Within r²SCAN, Zr3NiRu2Ga3 (space group P-62m) is found to have a reflectance at 450 nm of 53 %, a reflectance at 550 nm of 50 %, a reflectance at 633 nm of 54 % and a reflectance at 650 nm of 55 %.
Nb2Ni3Ru3 (space group Pmmm) was studied in r²SCAN, where its product of resistivity and electron mean free path along the least favourable axis equals 19.7 ×10⁻¹⁶ Ω m² and its current spin polarisation P equals 4 %.